Computed values

Calculations on ErScNi (Pm, monoclinic) with r2SCAN yield a bulk modulus of 74 GPa.